compound & space group & functional & strongest infrared line [cm-1] & strongest infrared line's intensity [km/mol] & total infrared intensity [km/mol] & highest polar longitudinal frequency [cm-1] \\
\hline
ZnNiPt2O6 & Cmmm & r2SCAN+U & 629 & 1166 & 3755 & 755 \\
cesium manganese chloride Cs$_3$MnCl$_5$ & I4/mcm & r2SCAN+U+rVV10 and HSE06 & 298 & 265 & 861 & 323 \\
BaGa2Se2S2 & Cccm & r2SCAN+rVV10 and r2SCAN & 287 & 712 & 1763 & 366 \\
SrPt(PO4)2 & C2/m & r2SCAN meta-GGA & 891 & 3388 & 9878 & 1192 \\
barium bismuth gallium oxide BaBi$_2$Ga$_2$O$_7$ & C2 & r2SCAN meta-GGA & 587 & 1172 & 7222 & 774 \\
rubidium lutetium selenide RbLuSe$_2$ & R$\bar{3}$m & r2SCAN+rVV10 and r2SCAN & 129 & 548 & 684 & 204 \\
As2S5 & Fdd2 & r2SCAN+rVV10 and r2SCAN & 334 & 457 & 1056 & 507 \\
Y2ZnS4 & Fd-3m & r2SCAN meta-GGA & 200 & 1602 & 3551 & 345 \\
silver metaborate (AgBO$_2$) & I$\bar{4}$2d & r2SCAN meta-GGA & 641 & 1372 & 4186 & 999 \\
FeP4 & C2221 & r2SCAN meta-GGA & 364 & 545 & 2785 & 527 \\
lanthanum molybdenum oxide La$_2$Mo$_2$O$_7$ & I4$_1$/a & r2SCAN+U and HSE06 & 368 & 3454 & 13599 & 639 \\
Sr$_2$FeO$_3$Br & P4/nmm & r2SCAN+U+rVV10 and HSE06 & 309 & 1877 & 4475 & 693 \\
rubidium samarium selenide RbSmSe$_2$ & R$\bar{3}$m & r2SCAN+rVV10 and r2SCAN & 123 & 649 & 793 & 200 \\
orthorhombic Cs2AgNbSe4 & Fddd & r2SCAN+rVV10 and r2SCAN & 309 & 247 & 613 & 323 \\
trigonal Li3CeBi2 & P-3m1 & r2SCAN and HSE06 & 183 & 1018 & 2270 & 353 \\
magnesium niobium oxide Mg$_3$Nb$_6$O$_{11}$ & P$\bar{3}$m1 & r2SCAN meta-GGA & 604 & 4470 & 18303 & 731 \\